First-principles data

| Formula | Symmetry | Case | Functional | Remark | Highest zone-center phonon [cm⁻¹] |
|---|---|---|---|---|---|
| SnAgCuY$_{2}$ | Amm2 | 4 GPa | DFT (r2SCAN) | without LO-TO splitting | 202 |